DFT results

a Si dangling bond (backed by one Ge, one O and one Si) near the interface of HfO2/SiO2 on Si0.75Ge0.25(001) strained to Si (0.6 Å into the Si0.75Ge0.25 from interface 1, the upper (001) face of Si0.75Ge0.25 against SiO2, total charge 0, reaction: Si-H + H′2 → Si-H′ + HH′) was studied in r2SCAN + transition-state theory with a kT/h prefactor (remark: one path at one site in one model; more than one step, with one saddle converged; the same calculation in HSE06 missed its lab check), where its log10 kf (kf in s⁻¹, ZPE-corrected) at 125 °C equals -9.4, its log10 kf (kf in s⁻¹, ZPE-corrected) at 400 °C equals -0.1, its base-10 logarithm of the reverse rate constant (s⁻¹) including zero-point energy at 125 °C equals -14.0 and its base-10 logarithm of the reverse rate constant (s⁻¹) including zero-point energy at 400 °C equals -2.8.
a normal Si-O bond near the amorphous SiO2/amorphous InGaZnO4 interface (model 2) (2.1 Å into the amorphous SiO2 from interface 1, total charge 0, reaction: Si-O + H2O → Si-OH + H-O) was studied in HSE06 + transition-state theory with a kT/h prefactor (remark: one path at one site in one model; may include a change elsewhere in the stack; not checked against measurements), where its log10 kf (kf in s⁻¹, ZPE-corrected) at 125 °C equals -7.1, its log10 kf (kf in s⁻¹, ZPE-corrected) at 400 °C equals 1.3, its base-10 logarithm of the reverse rate constant (s⁻¹) including zero-point energy at 125 °C equals -0.2 and its base-10 logarithm of the reverse rate constant (s⁻¹) including zero-point energy at 400 °C equals 5.4.
Within HSE06 + transition-state theory with a kT/h prefactor, an O-vacancy defect near the SiO2/Si(001) interface, structure 2 (0.3 Å into the amorphous SiO2 from interface 1, total charge +1, reaction: among the atoms of Si-H-Si, a step that breaks Si-H and forms Si-Si and O-H) (remark: one path at one site in one model; a more direct path may be much lower; not checked against measurements) is found to have a log10 kf (kf in s⁻¹, ZPE-corrected) at 125 °C of -17.8, a log10 kf (kf in s⁻¹, ZPE-corrected) at 400 °C of -5.0, a base-10 logarithm of the reverse rate constant (s⁻¹) including zero-point energy at 125 °C of -5.8 and a base-10 logarithm of the reverse rate constant (s⁻¹) including zero-point energy at 400 °C of 2.1.
Within HSE06 + transition-state theory with a kT/h prefactor, a regular Si-O bond near the interface of nitrided SiO2 on 4H-SiC(11-20) (0.7 Å into the amorphous SiO2 from interface 1, total charge 0, reaction: Si-O + H2 → Si-H + H-O) (remark: one path at one site in one model; not checked against measurements) is found to have a log10 kf (kf in s⁻¹, ZPE-corrected) at 125 °C of -17.9, a log10 kf (kf in s⁻¹, ZPE-corrected) at 400 °C of -5.1, a base-10 logarithm of the reverse rate constant (s⁻¹) including zero-point energy at 125 °C of 7.1 and a base-10 logarithm of the reverse rate constant (s⁻¹) including zero-point energy at 400 °C of 9.7.
a trivalent silicon center bonded to two Si and one Ge near the boundary between nitrided SiO2 and Si0.75Ge0.25(110) biaxially strained to match silicon (0.9 Å into the Si0.75Ge0.25 from interface 2, total charge 0, reaction: Si• + H2 → Si-H + H) was studied in r2SCAN + transition-state theory with a kT/h prefactor (remark: one path at one site in one model; the released atom ends up bonded, not free; the same calculation in HSE06 missed its lab check), where its log10 kf (kf in s⁻¹, ZPE-corrected) at 125 °C equals 2.0, its log10 kf (kf in s⁻¹, ZPE-corrected) at 400 °C equals 6.7, its base-10 logarithm of the reverse rate constant (s⁻¹) including zero-point energy at 125 °C equals 7.5 and its base-10 logarithm of the reverse rate constant (s⁻¹) including zero-point energy at 400 °C equals 9.9.
a vacant O site near the interface of the HfO2/SiO2 stack on the (001) face of Si (0.3 Å into the Si from interface 1, the upper (001) face of Si against SiO2, total charge 0, reaction: Si-Si + NH3 → Si-NH2 + H-Si) was studied in r2SCAN + transition-state theory with a kT/h prefactor (remark: one path at one site in one model; not checked against measurements), where its log10 kf (kf in s⁻¹, ZPE-corrected) at 125 °C equals -32.9, its log10 kf (kf in s⁻¹, ZPE-corrected) at 400 °C equals -13.9, its base-10 logarithm of the reverse rate constant (s⁻¹) including zero-point energy at 125 °C equals -3.3 and its base-10 logarithm of the reverse rate constant (s⁻¹) including zero-point energy at 400 °C equals 3.6.
Within RPBE + transition-state theory with a kT/h prefactor, a regular Si-O bond near the interface of orthorhombic Hf0.5Zr0.5O2(100) on amorphous SiO2 (0.6 Å into the amorphous SiO2 from interface 1, total charge 0, reaction: among the atoms of Si-O + H2O, a step that breaks Hf-O, Hf-O and O-H and forms Hf-O and O-H) (remark: one path at one site in one model; a more direct path may be much lower; not checked against measurements) is found to have a log10 kf (kf in s⁻¹, ZPE-corrected) at 125 °C of -10.9, a log10 kf (kf in s⁻¹, ZPE-corrected) at 400 °C of -0.9, a base-10 logarithm of the reverse rate constant (s⁻¹) including zero-point energy at 125 °C of 8.4 and a base-10 logarithm of the reverse rate constant (s⁻¹) including zero-point energy at 400 °C of 10.5.
Within HISS + transition-state theory with a kT/h prefactor, a Si dangling bond back-bonded to three Si atoms near the Si2N2O/Si(001) interface (1.0 Å into the Si from interface 2, total charge +1, reaction: Si-H + H on an anion → bare Si + H2) (remark: one path at one site in one model; the H2 is bound to the site; the same calculation in HSE06 missed its lab check) is found to have a log10 kf (kf in s⁻¹, ZPE-corrected) at 125 °C of 2.9, a log10 kf (kf in s⁻¹, ZPE-corrected) at 400 °C of 7.2, a base-10 logarithm of the reverse rate constant (s⁻¹) including zero-point energy at 125 °C of 10.2 and a base-10 logarithm of the reverse rate constant (s⁻¹) including zero-point energy at 400 °C of 11.6.
regular silicon-oxygen bond near the interface of amorphous La2O3 on amorphous SiO2 (2.7 Å into the amorphous SiO2 from interface 1, total charge 0, reaction: Si-O + H2 → Si-H + H-O) was studied in r2SCAN + transition-state theory with a kT/h prefactor (remark: one path at one site in one model; may include a change elsewhere in the stack; not checked against measurements), where its log10 kf (kf in s⁻¹, ZPE-corrected) at 125 °C equals -10.6, its log10 kf (kf in s⁻¹, ZPE-corrected) at 400 °C equals -0.8, its base-10 logarithm of the reverse rate constant (s⁻¹) including zero-point energy at 125 °C equals -7.7 and its base-10 logarithm of the reverse rate constant (s⁻¹) including zero-point energy at 400 °C equals 0.9.
Within r2SCAN + transition-state theory with a kT/h prefactor, oxygen vacancy (V_O) close to the interface between amorphous HfO2 and amorphous InGaZnO4 (6.7 Å into the amorphous InGaZnO4 from interface 2, total charge +1, reaction: H in the O vacancy → the vacancy + H on a nearby anion) (remark: one path at one site in one model; not checked against measurements) is found to have a log10 kf (kf in s⁻¹, ZPE-corrected) at 125 °C of -5.0, a log10 kf (kf in s⁻¹, ZPE-corrected) at 400 °C of 2.6, a base-10 logarithm of the reverse rate constant (s⁻¹) including zero-point energy at 125 °C of 4.6 and a base-10 logarithm of the reverse rate constant (s⁻¹) including zero-point energy at 400 °C of 8.2.
Within HSE06 + transition-state theory with a kT/h prefactor, oxygen vacancy (V_O) close to the interface between amorphous Al2O3 and amorphous InGaZnO4 (6.4 Å into the amorphous InGaZnO4 from interface 1, total charge +2, reaction: H in the O vacancy + H on a nearby anion → the vacancy + H2) (remark: one path at one site in one model; may include a change elsewhere in the stack; not checked against measurements) is found to have a log10 kf (kf in s⁻¹, ZPE-corrected) at 125 °C of 7.3, a log10 kf (kf in s⁻¹, ZPE-corrected) at 400 °C of 9.8, a base-10 logarithm of the reverse rate constant (s⁻¹) including zero-point energy at 125 °C of 7.8 and a base-10 logarithm of the reverse rate constant (s⁻¹) including zero-point energy at 400 °C of 10.1.
Within RPBE + transition-state theory with a kT/h prefactor, near-interface Si dangling bond (back bonds: 2 N, 1 O) in Si4O5N2 on Si(001) (4.1 Å into the amorphous Si4O5N2 from interface 1, total charge 0, reaction: Si-H + H′2 → Si-H′ + HH′) (remark: one path at one site in one model; not checked against measurements) is found to have a log10 kf (kf in s⁻¹, ZPE-corrected) at 125 °C of -11.1, a log10 kf (kf in s⁻¹, ZPE-corrected) at 400 °C of -1.0, a base-10 logarithm of the reverse rate constant (s⁻¹) including zero-point energy at 125 °C of -26.6 and a base-10 logarithm of the reverse rate constant (s⁻¹) including zero-point energy at 400 °C of -10.2.
a vacant oxygen site near the boundary between amorphous SiO2 and the (-201) face of β-phase Ga2O3 (1.0 Å into the β-Ga2O3 from interface 1, total charge 0, reaction: the O vacancy + H2 → 2 H on its cations) was studied in r2SCAN+rVV10 + transition-state theory with a kT/h prefactor (remark: one path at one site in one model; not checked against measurements), where its log10 kf (kf in s⁻¹, ZPE-corrected) at 125 °C equals -8.9, its log10 kf (kf in s⁻¹, ZPE-corrected) at 400 °C equals 0.3, its base-10 logarithm of the reverse rate constant (s⁻¹) including zero-point energy at 125 °C equals -10.4 and its base-10 logarithm of the reverse rate constant (s⁻¹) including zero-point energy at 400 °C equals -0.7.
an O vacancy near the interface of amorphous Al2O3 on amorphous In3GaZn2O8 (1.7 Å into the amorphous In3GaZn2O8 from interface 2, total charge 0, reaction: the O vacancy + H2 → 2 H on its cations) was studied in HISS + transition-state theory with a kT/h prefactor (remark: one path at one site in one model; an end point may not be fully relaxed; not checked against measurements), where its log10 kf (kf in s⁻¹, ZPE-corrected) at 125 °C equals 1.2, its log10 kf (kf in s⁻¹, ZPE-corrected) at 400 °C equals 6.2, its base-10 logarithm of the reverse rate constant (s⁻¹) including zero-point energy at 125 °C equals -1.9 and its base-10 logarithm of the reverse rate constant (s⁻¹) including zero-point energy at 400 °C equals 4.4.
Within r2SCAN + transition-state theory with a kT/h prefactor, a Ge dangling bond back-bonded to three Ge atoms near the GeO2/Ge(001) interface (1.5 Å into the Ge from interface 2, total charge +1, reaction: Ge-H + H in a bond of the channel → bare Ge + H2) (remark: one path at one site in one model; an end point may not be fully relaxed; more than one step, with one saddle converged; not checked against measurements) is found to have a log10 kf (kf in s⁻¹, ZPE-corrected) at 125 °C of 5.4 and a log10 kf (kf in s⁻¹, ZPE-corrected) at 400 °C of 8.7.
Within LC-ωPBE + transition-state theory with a kT/h prefactor, a Ga dangling bond (backed by three N) near the interface of Si3N4 on the polar faces of GaN (0.6 Å into the GaN from interface 1, the Ga face, (0001), of GaN against Si3N4, total charge 0, reaction: Ga• + H2 → Ga-H + H) (remark: one path at one site in one model; the released atom ends up bonded, not free; not checked against measurements) is found to have a log10 kf (kf in s⁻¹, ZPE-corrected) at 125 °C of 6.7, a log10 kf (kf in s⁻¹, ZPE-corrected) at 400 °C of 9.5, a base-10 logarithm of the reverse rate constant (s⁻¹) including zero-point energy at 125 °C of -1.3 and a base-10 logarithm of the reverse rate constant (s⁻¹) including zero-point energy at 400 °C of 4.7.
a vacant O site near the interface of the Hf0.5Zr0.5O2/SiO2 stack on the (001) face of Si (1.7 Å into the amorphous Hf0.5Zr0.5O2 from interface 2, the first interface of SiO2 with Hf0.5Zr0.5O2, total charge +1, reaction: H in the O vacancy → the vacancy + H on a nearby anion) was studied in HISS + transition-state theory with a kT/h prefactor (remark: one path at one site in one model; not checked against measurements), where its log10 kf (kf in s⁻¹, ZPE-corrected) at 125 °C equals -13.9, its log10 kf (kf in s⁻¹, ZPE-corrected) at 400 °C equals -2.7, its base-10 logarithm of the reverse rate constant (s⁻¹) including zero-point energy at 125 °C equals 9.7 and its base-10 logarithm of the reverse rate constant (s⁻¹) including zero-point energy at 400 °C equals 11.3.
Within HISS + transition-state theory with a kT/h prefactor, oxygen vacancy (V_O) close to the interface between amorphous HfO2 and amorphous Al2O3 (0.9 Å into the amorphous HfO2 from interface 1, total charge +1, reaction: H in the O vacancy → the vacancy + H on a nearby anion) (remark: one path at one site in one model; an end point may not be fully relaxed; not checked against measurements) is found to have a log10 kf (kf in s⁻¹, ZPE-corrected) at 125 °C of -21.3, a log10 kf (kf in s⁻¹, ZPE-corrected) at 400 °C of -7.1, a base-10 logarithm of the reverse rate constant (s⁻¹) including zero-point energy at 125 °C of 7.8 and a base-10 logarithm of the reverse rate constant (s⁻¹) including zero-point energy at 400 °C of 10.1.
Within HSE06 + transition-state theory with a kT/h prefactor, an O vacancy near the interface of amorphous ZrO2 on amorphous SiO2 (0.3 Å into the amorphous ZrO2 from interface 1, total charge +2, reaction: H in the O vacancy + H on a nearby anion → the vacancy + H2) (remark: one path at one site in one model; the reactants have a lower arrangement; not checked against measurements) is found to have a log10 kf (kf in s⁻¹, ZPE-corrected) at 125 °C of -6.9 and a log10 kf (kf in s⁻¹, ZPE-corrected) at 400 °C of 1.5.
Within HSE06 + transition-state theory with a kT/h prefactor, an O vacancy near the interface of amorphous HfO2 on amorphous In3GaZn2O8 (1.2 Å into the amorphous HfO2 from interface 2, total charge +1, reaction: H in the O vacancy → the vacancy + H on a nearby anion) (remark: one path at one site in one model; not checked against measurements) is found to have a log10 kf (kf in s⁻¹, ZPE-corrected) at 125 °C of -8.7 and a log10 kf (kf in s⁻¹, ZPE-corrected) at 400 °C of 0.3.
Within RPBE + transition-state theory with a kT/h prefactor, an O vacancy near the interface of monoclinic HfO2(001) on amorphous SiO2 (0.2 Å into the monoclinic HfO2 from interface 1, total charge 0, reaction: the O vacancy + H2 → 2 H on its cations) (remark: one path at one site in one model; not checked against measurements) is found to have a log10 kf (kf in s⁻¹, ZPE-corrected) at 125 °C of -1.1, a log10 kf (kf in s⁻¹, ZPE-corrected) at 400 °C of 4.9, a base-10 logarithm of the reverse rate constant (s⁻¹) including zero-point energy at 125 °C of -4.3 and a base-10 logarithm of the reverse rate constant (s⁻¹) including zero-point energy at 400 °C of 3.0.
Within HSE06 + transition-state theory with a kT/h prefactor, regular zinc-oxygen bond near the interface of amorphous Al2O3 on amorphous InGa3Zn2O8 (1.6 Å into the amorphous InGa3Zn2O8 from interface 1, total charge 0, reaction: Zn-O + H2 → Zn-H + H-O) (remark: one path at one site in one model; not checked against measurements) is found to have a log10 kf (kf in s⁻¹, ZPE-corrected) at 125 °C of 7.6, a log10 kf (kf in s⁻¹, ZPE-corrected) at 400 °C of 10.0, a base-10 logarithm of the reverse rate constant (s⁻¹) including zero-point energy at 125 °C of 10.4 and a base-10 logarithm of the reverse rate constant (s⁻¹) including zero-point energy at 400 °C of 11.7.
Within HSE06 + transition-state theory with a kT/h prefactor, a dangling bond of N3≡Ga• type near the Si3N4 interface with both polar faces of Al0.25Ga0.75N (0.6 Å into the Al0.25Ga0.75N from interface 1, the metal face, (0001), of Al0.25Ga0.75N against Si3N4, total charge 0, reaction: among the atoms of Ga• + HF, a step that breaks Al-H and N-H and forms H-H) (remark: one path at one site in one model; a more direct path may be much lower; a carrier stays in the bands, so the reacting atoms have another charge; not checked against measurements) is found to have a log10 kf (kf in s⁻¹, ZPE-corrected) at 125 °C of 1.9 and a log10 kf (kf in s⁻¹, ZPE-corrected) at 400 °C of 6.6.
oxygen vacancy (V_O) close to the interface between amorphous ZrO2 and amorphous Al2O3 (0.1 Å into the amorphous Al2O3 from interface 1, total charge +1, reaction: H in the O vacancy → the vacancy + H on a nearby anion) was studied in r2SCAN + transition-state theory with a kT/h prefactor (remark: one path at one site in one model; an end point may not be fully relaxed; the reactants have a lower arrangement; not checked against measurements), where its log10 kf (kf in s⁻¹, ZPE-corrected) at 125 °C equals -12.4 and its log10 kf (kf in s⁻¹, ZPE-corrected) at 400 °C equals -1.8.